DFT results

## Y2FeC4 (Ibam)
r²SCAN results
E_f: -0.3 eV per atom

## nickel chromate (NiCrO4) (Cmcm, #63)
r²SCAN+U results
E_f: -1.6 eV per atom

## BaYAgTe2S (Cmcm), at 600 K
r²SCAN+rVV10 results
50% quantile of the κL-weighted phonon frequency distribution: 34 cm⁻¹
90% quantile of the κL-weighted phonon frequency distribution: 94 cm⁻¹

## Sr3Al2As4 (C2/c, #15), T/K = 600
r²SCAN+rVV10 results
lattice thermal conductivity κL of an individual 100 nm crystallite along the a axis: 0.90 W/(m K)
lattice thermal conductivity along the b axis within a single 100 nm grain: 1.0 W/(m K)
c-axis lattice thermal conductivity of a single 100 nm grain: 0.78 W/(m K)